Simulation summary

- hydroxylated (0001) slab of wurtzite ZnO (bridging OH: 5.6 nm⁻²), O atom (in C2H7GaNO; bonded to H and Ga) of the adsorbed product of the step O-Ga(NMe2)2* + H2O → O-Ga(NMe2)(OH)* + HNMe2 (earlier: Ga(NMe2)3 monomer binds at O-H and loses NMe2 as HNMe2), coverage 0.92 × 10¹⁴ cm⁻²: PBEsol ΔSCF on r2SCAN+rVV10 geometries (remark: its lab check passed, but had no case like this; the slab has an unscreened polarization field; the slab's own field lowers the top's lines by roughly 0.2 eV against the substrate's; the product may have lower forms) O 1s core ionization energy (relative to the vacuum level of the surface with no adsorbate, calibrated using one experimental peak) 534.45 eV, O 1s CLS relative to the substrate component 0.92 eV
- reaction Co(acac)2* → Co(acac)* + acac* on Co/Si-terminated CoSi(100) precovered with 14.1 Si per nm², 1.56 nm² cell, acac: acetylacetonate: r2SCAN+rVV10//rev-vdW-DF2 (remark: the same calculation in rev-vdW-DF2 missed its lab check on clean surfaces' barriers; the surface itself rearranges; an adsorbed state may be short-lived; the energy of spin polarization is rev-vdW-DF2's; DFT didn't follow the whole path; the slab's lower magnetic state isn't used; may be off by tenths of an eV, from the treatment of spin; may be bound too weakly, as this method favours another spin) energy barrier for the surface reaction from the adsorbed initial state 1.06 eV
- C (Fd-3m), Ti on C's site, net spin 0 μB at charge 0 and 1 μB at charge -1: DD-r2SCAN + one-dimensional multiphonon theory with HSE06 coupling (remark: from an extrapolated curve; depends on where the coupling is taken; such values missed their lab check badly, and real capture can be far faster) electron trapping cross-section at 300 K, direct multiphonon mechanism, trap charge 0 before capture 3.7e-19 cm²
- gaseous AlMe2(OAc), name: (acetato)dimethylaluminium: binary-encounter-Bethe (BEB) theory on G0W0 levels//ωB97X-D3(BJ) (remark: not checked against measurements) total ionisation cross section σ_ion for 100 eV electrons 16.5 Å², total ionisation cross section σ_ion for 200 eV electrons 13.3 Å², total ionisation cross section σ_ion for 500 eV electrons 7.85 Å², total ionisation cross section σ_ion for 1000 eV electrons 4.78 Å²